Computed values

[r2SCAN shifted to the HSE06 gap] marcasite FeTe2 (Pnnm): index of refraction for a-polarized light (589 nm) = 5.01, refractive index nb at 589 nm = 5.42, index of refraction for c-polarized light (589 nm) = 4.75
[r2SCAN shifted to the HSE06 gap + SOC] Na2Bi(CO3)(PO4) (P21/m): refractive index nb at 589 nm = 1.74, real part of the refractive index at 589 nm with the electric field 34° off the a axis = 1.74, n(589 nm) at 35° from c = 1.80
[r2SCAN+rVV10 shifted to the HSE06 gap] C5H7FO4 (P21/c): refractive index nb at 589 nm = 1.54, n(589 nm) at 16° from c = 1.57, real part of the refractive index at 589 nm with the electric field 13° off the a axis = 1.65
[r2SCAN+U+rVV10 shifted to the HSE06 gap] RbLiFe2I8 (P-3): no(589 nm) = 2.53, index of refraction for c-polarized light (589 nm) = 2.51
[r2SCAN+rVV10 shifted to the HSE06 gap] Mg2Al2Se4S (P-3m1): no(589 nm) = 2.41, index of refraction for c-polarized light (589 nm) = 2.50
[r2SCAN shifted to the HSE06 gap] Tl2PbRh2O6 (C2/m): RI at 589 nm (close to the ab-plane normal) = 2.96, refractive index nb at 589 nm = 3.98, real part of the refractive index at 589 nm with the electric field 5° off the a axis = 4.67
[r2SCAN shifted to the HSE06 gap] NaHg2F5 (Cmcm): index of refraction for a-polarized light (589 nm) = 1.58, refractive index nb at 589 nm = 1.59, index of refraction for c-polarized light (589 nm) = 1.59
[r2SCAN+rVV10 shifted to the HSE06 gap] C10H12AgN5O3 (C2/c): real part of the refractive index at 589 nm with the electric field 13° off the a axis = 1.69, refractive index nb at 589 nm = 1.75, n(589 nm) at 17° from c = 2.02
[r2SCAN shifted to the HSE06 gap] Sm2Fe2O3Se2 (I4/mmm): no(589 nm) = 2.51, index of refraction for c-polarized light (589 nm) = 2.29
[r2SCAN shifted to the HSE06 gap] SrPdPt2O6 (Cmmm): index of refraction for a-polarized light (589 nm) = 3.03, refractive index nb at 589 nm = 3.06, index of refraction for c-polarized light (589 nm) = 3.23
[r2SCAN+rVV10 shifted to the HSE06 gap] BaCeAgSe2S (Cmcm): index of refraction for a-polarized light (589 nm) = 2.50, refractive index nb at 589 nm = 2.43, index of refraction for c-polarized light (589 nm) = 2.46
[r2SCAN shifted to the HSE06 gap] K4PtO4 (C2/m): real part of the refractive index at 589 nm with the electric field 35° off the a axis = 1.49, n(589 nm) at 51° from c = 2.12, n(589 nm) at 12° from the b axis = 2.32
[r2SCAN+rVV10 shifted to the HSE06 gap] Pt(HF2)F4 (C2/m): n(589 nm) at 23° from c = 1.91, real part of the refractive index at 589 nm with the electric field 50° off the a axis = 2.61, refractive index nb at 589 nm = 2.85
[r2SCAN+rVV10 shifted to the HSE06 gap] AgBi2US6 (R3): no(589 nm) = 3.44, index of refraction for c-polarized light (589 nm) = 3.34
[r2SCAN+rVV10 shifted to the HSE06 gap] C12H2AgBr2N4 (P-1): n(589 nm) at 6° from c = 0.82, n(589 nm) nearly ⊥ bc = 1.42, n(589 nm) at 12° from the b axis = 2.51
[r2SCAN shifted to the HSE06 gap] Gd2Mo3O12 (P-421m): no(589 nm) = 1.95, index of refraction for c-polarized light (589 nm) = 1.98 [measured: Gd2Mo3O12 (phase not stated): refractive index = 1.848 (single crystal, at 633 nm, in the basal plane, mm2 phase), refractive index = 1.901 (single crystal, at 633 nm, along c, mm2 phase)]